The reaction O(surface) + F2(g) → 2 F(surface) + 1/2 O2(g) on SrTiO3(001) (tetragonal, SrO-terminated), starting from the bare surface, with 7.4 O per square nanometre exchanged for 2 F apiece (1.21 nm² supercell) was studied in rev-vdW-DF2//r2SCAN+rVV10 (remark: not checked against measurements; a rebuilt layer, which a real surface needn't reach), where its mean reaction energy (from zero up to this coverage) equals -5.30 eV.
Within r2SCAN+rVV10, the reaction H(surface) + 1/2 Cl2(g) → Cl(surface) + 1/2 H2(g) on 4H-SiC(0001) surface with every top-layer Si capped by one H, after 12.2 H per nm² are exchanged for Cl (0.98 nm² supercell) (remark: this method missed its lab check on metals; a rebuilt layer, which a real surface needn't reach; on the hexagonally stacked one of this polytype's two terraces) is found to have a mean reaction energy (from zero up to this coverage) of -1.47 eV.
Within RPBE//r2SCAN+rVV10, the reaction HF(g) → HF(surface, split or whole) on reconstructed SiO2 (α-cristobalite) (101) with NH2, after adsorbing 3.7 HF per nm² (1.63 nm² supercell) (remark: not checked against measurements; the surface is metastable, as it has a lower form) is found to have a mean reaction energy (from zero up to this coverage) of -0.96 eV and a mean reaction energy (from 2.5 per nm² up to this coverage) of -0.80 eV.
The reaction OH(surface) + 1/2 Br2(g) → Br(surface) + 1/2 O2(g) + 1/2 H2(g) on GaN(10-10) passivated by one OH on each outermost Ga and one H on each outermost N, after replacing 2.0 OH per nm² by Br (0.99 nm² supercell) was studied in r2SCAN+rVV10 (remark: not checked against measurements), where its mean reaction energy (from zero up to this coverage) equals 1.30 eV.
The reaction 1/2 H2(g) → H(surface) on rutile SnO2 (110), bare to start, with adsorbed H at 4.7 per nm² (1.29 nm² supercell) was studied in rev-vdW-DF2//r2SCAN+rVV10 (remark: not checked against measurements; a rebuilt layer, which a real surface needn't reach; electrons probably enter the slab's conduction band, so it's sensitive to the cell and method; sensitive to the slab's thickness), where its mean reaction energy (from zero up to this coverage) equals -0.90 eV and its mean reaction energy (from 3.1 per nm² up to this coverage) equals -0.51 eV.
The reaction HF(g) → HF(surface, split or whole) on HF-adsorbed rutile GeO2(110) (surface density 5.6 HF nm⁻², no preadsorbed species) (1.07 nm² supercell) was studied in RPBE//r2SCAN+rVV10 (remark: not checked against measurements; sensitive to the slab's thickness), where its mean reaction energy (from zero up to this coverage) equals -0.82 eV and its mean reaction energy (from 3.7 per nm² up to this coverage) equals -0.59 eV.
Within (RPA+rSE)@PBEsol//r2SCAN+rVV10, the reaction 1/2 Br2(g) → Br(surface) on Br-covered InP(110) at a coverage of 10.9 Br atoms/nm², starting from the clean surface (1.47 nm² supercell) (remark: r2SCAN+rVV10 missed its lab check on metals; a rebuilt layer, which a real surface needn't reach) is found to have a mean reaction energy (from zero up to this coverage) of -1.38 eV.
The reaction H(surface) + HF(g) → F(surface) + H2(g) on Ge(100) 2×1 with both atoms of every dimer bearing one H, and F in place of 6.3 H per nm² (1.28 nm² supercell) was studied in RPBE//r2SCAN+rVV10 (remark: r2SCAN+rVV10 missed its lab check on metals), where its mean reaction energy (from zero up to this coverage) equals -0.20 eV and its mean reaction energy (from 4.7 per nm² up to this coverage) equals -0.09 eV.
Within HSE06//r2SCAN+rVV10, the reaction O(surface) + 2 HF(g) → 2 F(surface) + H2O(g) on rearranged, fluorinated (10-10) surface of wurtzite ZnO with fluorine on it, after exchange of 3.0 oxygen atoms per square nanometer for 2 F each (1.34 nm² supercell) (remark: not checked against measurements; a rebuilt layer, which a real surface needn't reach) is found to have a mean reaction energy (from zero up to this coverage) of -0.74 eV and a mean reaction energy (from 2.2 per nm² up to this coverage) of -1.37 eV.
The reaction HCl(g) → HCl(surface, split or whole) on initially bare α-MoO3(010), after adsorbing 0.8 HCl per nm² (1.29 nm² cell) was studied in rev-vdW-DF2//r2SCAN+rVV10 (remark: not checked against measurements; the slab may be too thin), where its mean reaction energy (from zero up to this coverage) equals -0.14 eV.
Within RPBE//r2SCAN+rVV10, the reaction H(g) → H(surface) on initially bare Si0.5Ge0.5(100), with buckled dimers (p(2×2)), after adsorbing 6.5 H per nm² (1.23 nm² cell) (remark: r2SCAN+rVV10 missed its lab check on metals; one random arrangement of the alloy) is found to have a mean reaction energy (from zero up to this coverage) of -2.89 eV.
Within r2SCAN+rVV10, the reaction O(surface) + H2S(g) → S(surface) + H2O(g) on pristine bixbyite Y2O3(111) after O-to-S substitution at 1.5 sites per nm² (1.94 nm² supercell) (remark: not checked against measurements) is found to have a mean reaction energy (from zero up to this coverage) of -0.25 eV and a mean reaction energy (from 0.5 per nm² up to this coverage) of -0.20 eV.
Within rev-vdW-DF2//r2SCAN+rVV10, the reaction HBr(g) → HBr(surface, split or whole) on initially bare monoclinic HfO2 (-111) surface at a HBr coverage of 6.9 nm⁻² (1.31 nm² supercell) (remark: not checked against measurements; a rebuilt layer, which a real surface needn't reach) is found to have a mean reaction energy (from 5.3 per nm² up to this coverage) of -0.37 eV.
The reaction 1/2 S2(g) → S(surface) on initially bare Rh(100), after adsorbing 3.5 S per nm² (1.15 nm² cell) was studied in RPBE//r2SCAN+rVV10 (remark: r2SCAN+rVV10 missed its lab check), where its mean reaction energy (from zero up to this coverage) equals -3.10 eV and its mean reaction energy (from 0.9 per nm² up to this coverage) equals -3.10 eV.
Within r2SCAN+rVV10, the reaction 1/2 O2(g) → O(surface) on initially clean NiSi(010) (Pnma setting, b the shortest axis) after adsorption of 21.3 O/nm² (1.13 nm² supercell) (remark: not checked against measurements; a rebuilt layer, which a real surface needn't reach; the starting surface has a lower form) is found to have a mean reaction energy (from zero up to this coverage) of -4.03 eV and a mean reaction energy (from 14.2 per nm² up to this coverage) of -3.84 eV.
The reaction Br(g) → Br(surface) on initially bare Pd(111), after adsorbing 5.1 Br per nm² (0.79 nm² cell) was studied in RPBE//r2SCAN+rVV10 (remark: r2SCAN+rVV10 missed its lab check; its electronic state is in doubt; r2SCAN+rVV10's magnetism here may be an artefact), where its mean reaction energy (from zero up to this coverage) equals -2.33 eV.